r²SCAN run on Ba8Ga4HfTiTe2O24 [C2/m] finished: calculated density = 7.00 g cm⁻³, formation energy with respect to competing phases = 28 meV/atom, atomisation energy per atom = 5.41 eV atom⁻¹
r2SCAN+rVV10 run on InGaI4 [Pnna] finished: bulk modulus B = 13 GPa
HSE run on Sr2Cu3TaO6 [P63/mcm] finished: calculated smallest direct gap = 3.19 eV, bandgap calculated with spin–orbit coupling (SOC) = 3.18 eV
r²SCAN run on Li2ZnMo2O8 [R3] finished: volume per atom = 15.1 Å³/atom